First-principles data

formula & symmetry & system & theory & computed bandgap [eV] \\
\hline
K$_{2}$MoOBr$_{5}$ & I4mm, No. 107 & - & HSE & 2.38 \\
AgCuTl$_{2}$S$_{4}$ & I$\bar{4}$2m, No. 121 & (001) biaxial strain, ε = +3.6% & r²SCAN & 0.00 \\